| compound | symmetry | case | method | remark | result |
|---|---|---|---|---|---|
| one N atom replacing one O atom in a-InGaZnO4 | - | - | DFT-r2SCAN | a learned potential made the glass; not checked against measurements, and a related check on crystals missed | standard deviation over sites of the reaction energy for filling the O vacancy from ½N2 (charge 0 when empty, -1 when filled, Fermi level at the CBM) 0.41 eV; standard deviation over sites of the reaction energy for filling the O vacancy from ½N2 (charge +2 when empty, -1 when filled, Fermi level at the CBM) 0.65 eV |
| anatase titanium dioxide | I4_1/amd | Al_Ti center, charge 0, spin 1/2, about Cs symmetry, nucleus: Ti with 6 O at 1.88 to 2.28 Å, 2.28 Å from the atom with the most spin | DFT-HSE06 | a lower, rearranged state exists | p-projected spin magnetization within the atom's PAW sphere -0.002 electrons; Nd↑ − Nd↓ in the atom's PAW sphere -0.008 electrons |
| intermediate of the gas-phase abstraction NiCl2 + CH3 → NiCl + CH3Cl | - | doublet, with both the old and the new bonds | PW6B95-D3(BJ)//ωB97X-D3(BJ) | not checked against measurements; spin-contaminated | ΔH_298 with respect to the isolated reactants -101.2 kJ mol⁻¹ |
| the reaction CH3NH* → CH3N* + H* on Ni-terminated δ-Ni2Si(100) (axes b < a < c) | - | - | RPBE//rev-vdW-DF2 | not checked against measurements | surface reaction energy ΔE, each adsorbate in its own cell 0.51 eV |
| the reaction Mo((CH3)3CN)(NH2)* → Mo(NH2)* + (CH3)3CN* on Mo/N-terminated β-Mo2N(001) | - | - | optB88-vdW//rev-vdW-DF2 | this method puts whole depositions too far uphill; the program warned about an electronic state | surface reaction energy ΔE, each adsorbate in its own cell 1.05 eV |
| SiO2(101) (α-cristobalite, 4.9 NH2/nm²) | - | reaction N-H* + ZrCl4 → N-ZrCl3* + HCl (first ligand exchange), cell area 1.63 nm² | r²SCAN+rVV10 | the surface is metastable, as it has a lower form | TS bond length of the new Zr-N bond 2.22 Å; TS bond length of the scissile N-H bond 1.44 Å; TS bond length of the scissile Zr-Cl bond 4.00 Å; lower bound on the imaginary frequency of the transition state 363 1/cm |
| Al/Ir-terminated IrAl(110) with one Al atom 4.4 Å below the surface replaced by O | - | off-site relaxation of O | rev-vdW-DF2 | this method missed its lab check on pure metals; a whole plane shifted sideways, so it may depend on the slab's size | E_sub (O from H2O(g) − H2(g), Al to Al(s)) 5.65 eV |
| single Ru adatom on the W(110) surface whose outermost layer is one-quarter Au | - | - | RPBE | the same calculation in r2SCAN+rVV10 missed its lab check on metal adatoms; the adatom is metastable, as it's lower once it enters or rearranges the surface; the added element's arrangement is assumed | energy of adsorption from the free atom (negative for stable adsorption) -6.082 eV |
| gaseous SeH(SMe) | - | name: hydrido(methanethiolato)selenium | binary-encounter-Bethe (BEB) theory on Hartree-Fock orbitals with an ωB97M-V threshold | not checked against measurements | electron-impact ionization rate constant (Maxwellian EEDF, Te = 2 eV) 5.1e-16 m³/s; electron-impact ionization rate constant (Maxwellian EEDF, Te = 3 eV) 3.5e-15 m³/s; electron-impact ionization rate constant (Maxwellian EEDF, Te = 5 eV) 2e-14 m³/s; electron-impact ionization rate constant (Maxwellian EEDF, Te = 10 eV) 9.1e-14 m³/s |
| CH3I on the silicon-terminated IrSi(011) surface, Miller index referred to axes b < a < c | - | - | rev-vdW-DF2 | - | d_min(I–Ir), adsorbate I to surface Ir 2.84 Å; carbon–hydrogen bond length in the adsorbate 1.09 Å; carbon–iodine bond length in the adsorbate 2.19 Å |
| gaseous HfHCl | - | name: chlorohydridohafnium | ωB97M-V//ωB97X-D3(BJ) | spin-contaminated | Hf 6s component of the MO emptied upon vertical ionization 47 %; Hf 5d component of the MO emptied upon vertical ionization 43 %; contribution from outside the free atoms' occupied shells to the orbital emptied by vertical ionisation 7 %; r_rms (ionized orbital, vertical ionization) 1.7 Å |
| Heusler GaPd2Sc | - | at the r2SCAN equilibrium geometry | HSE06 + Boltzmann transport with a constant mean free path | not checked against measurements; the lattice has imaginary phonons at 295 K in one or more functionals | Δρ⊥/ρ0 (orbital, averaged over three axes, Bλ = 100 T·nm) 0.90 %; Δρ⊥/ρ0 (orbital, averaged over three axes, Bλ = 1000 T·nm) 26 %; orbital LMR at B × MFP = 100 T nm (mean of three axes) 0.29 %; orbital LMR at B × MFP = 1000 T nm (mean of three axes) 8.0 % |